Calculated properties

| crystal | symmetry | method | me* [mₑ] |
|---|---|---|---|
| ThNBr | P4/nmm, no. 129 | r2SCAN+rVV10 | 0.69 |
| orthorhombic CsAlH4 | - | DFT-r2SCAN | 1.10 |
| ScOBr | Pmmn, no. 59 | r2SCAN+rVV10 | 1.80 |
| LiYAuGa | F-43m, no. 216 | DFT-r2SCAN | 0.54 |
| Rb3SrMn2F9 | P-3m1, no. 164 | r2SCAN+U | 0.50 |
| LiBa3Ru2O9 | Cmcm, no. 63 | DFT-r2SCAN | 6.30 |
| BaYFe4O7 | P21 | r2SCAN+U | 20.00 |
| GaSnO2Cl | P2_1/m, no. 11 | r2SCAN+rVV10 | 1.30 |
| XeF4 | P21/c | r2SCAN+rVV10 | 2.60 |
| LiBC4O8 | Pnma | DFT-r2SCAN | 6.50 |
| Cs2VW3O12 | R-3m, no. 166 | r2SCAN+U | 1.90 |
| Tl2AcMnO6 | P1, no. 1 | DFT-r2SCAN | 0.47 |
| RbHTeOF4 | C2/c | DFT-r2SCAN | 1.30 |
| C4H6N2O6 | P-1, no. 2 | r2SCAN+rVV10 | 6.40 |
| K3Sm3NpS8 | R-3m, no. 166 | r2SCAN+rVV10 | 4.40 |
| C6H22B10Ge2 | P2/c, no. 13 | r2SCAN+rVV10 | 2.80 |
| NaScP2O7 | P2_1/c, no. 14 | DFT-r2SCAN | 18.00 |
| Rb3YU2Te6 | C2/m | r2SCAN+rVV10 | 0.44 |
| ThHSI | R3m, no. 160 | r2SCAN+rVV10 | 1.80 |
| CdSnSBr2 | Cmcm, no. 63 | r2SCAN+rVV10 | 0.67 |
| NaUCl4 | C2/m, no. 12 | r2SCAN+rVV10 | 1.50 |
| monoclinic RbH2PO4 | P2_1/m, no. 11 | DFT-r2SCAN | 0.50 |
| Ra2ZrSe4 | I4/mmm, no. 139 | r2SCAN+rVV10 | 0.26 |
| AlCr5Se8 | F-43m | DFT-r2SCAN | 1.20 |
| Cs2SnVCl6 | Fm-3m, no. 225 | r2SCAN+U+rVV10 | 1.50 |
| Sr2Ca2Bi2O | I4/mmm | r2SCAN+rVV10 | 0.22 |
| Cs3CrBr6 | P21/c | r2SCAN+U+rVV10 | 3.30 |
| SrCd3Br8 | R-3m, no. 166 | r2SCAN+rVV10 | 0.33 |
| Na10CaSn12 | I-43m, no. 217 | DFT-r2SCAN | 0.50 |
| BaHfBr6 | C2/m, no. 12 | r2SCAN+rVV10 | 1.30 |
| C4H16N2O8S2Zn | C2/m, no. 12 | r2SCAN+rVV10 | 0.73 |
| PdSe2O5 | C2/c, no. 15 | r2SCAN+rVV10 | 2.30 |